First-principles data

formula, space group, theory, result
intermetallic RhPd5In6, "Cmmm, no. 65", DFT (r2SCAN), "electrons per atom (filled shells, In 5p) 2.1; band centre from the Fermi level (filled shells, In 5p) -3.95 eV"
C17H11FN4O3S2, "P-1, no. 2", r2SCAN+rVV10, "electrons per atom (filled shells, N 2p) 3.0; band centre from the valence band top (filled shells, N 2p) -5.37 eV; electrons per atom (filled shells, S 3p) 3.9; band centre from the valence band top (filled shells, S 3p) -3.10 eV; electrons per atom (filled shells, F 2p) 5.2; band centre from the valence band top (filled shells, F 2p) -5.76 eV"
intermetallic Sc4TiIn3, "I4/mmm, no. 139", DFT (r2SCAN), "electrons per atom (filled shells, Sc 3d) 1.9; band centre from the Fermi level (filled shells, Sc 3d) -1.46 eV; electrons per atom (filled shells, Ti 3d) 2.9; band centre from the Fermi level (filled shells, Ti 3d) -1.15 eV; electrons per atom (filled shells, In 5s) 1.2; band centre from the Fermi level (filled shells, In 5s) -5.99 eV"
Li4Mn3Fe3Te2O16, "Cm, no. 8", r2SCAN+U, "electrons per atom (filled shells, Te 5p) 1.3; band centre from the valence band top (filled shells, Te 5p) -7.42 eV; electrons per atom (filled shells, O 2p) 5.1; band centre from the valence band top (filled shells, O 2p) -4.61 eV"
Zr2ZnSb, P21/m, DFT (r2SCAN), "electrons per atom (filled shells, Zr 4d) 3.4; band centre from the Fermi level (filled shells, Zr 4d) -1.75 eV; electrons per atom (filled shells, Zn 3d) 9.9; band centre from the Fermi level (filled shells, Zn 3d) -7.46 eV; electrons per atom (filled shells, Sb 5s) 1.5; band centre from the Fermi level (filled shells, Sb 5s) -10.51 eV"
cubic Ni3B7O13I boracite, -, r2SCAN+U, "electrons per atom (filled shells, Ni 3d) 8.2; band centre from the valence band top (filled shells, Ni 3d) -2.67 eV; electrons per atom (filled shells, B 2p) 1.1; band centre from the valence band top (filled shells, B 2p) -5.79 eV; electrons per atom (filled shells, O 2p) 5.0; band centre from the valence band top (filled shells, O 2p) -3.62 eV"
lead americium fluoride PbAmF7, "P2_1, no. 4", DFT (r2SCAN), "electrons per atom (filled shells, Pb 6s) 0.8; band centre from the valence band top (filled shells, Pb 6s) -9.25 eV; electrons per atom (filled shells, Pb 6p) 0.6; band centre from the valence band top (filled shells, Pb 6p) -6.15 eV; electrons per atom (filled shells, Am 6d) 0.9; band centre from the valence band top (filled shells, Am 6d) -5.22 eV"
SrPd5Sn2, Immm, DFT (r2SCAN), "electrons per atom (filled shells, Pd 4d) 9.4; band centre from the Fermi level (filled shells, Pd 4d) -2.94 eV; electrons per atom (filled shells, Sn 5s) 1.5; band centre from the Fermi level (filled shells, Sn 5s) -7.76 eV; electrons per atom (filled shells, Sn 5p) 2.7; band centre from the Fermi level (filled shells, Sn 5p) -3.40 eV"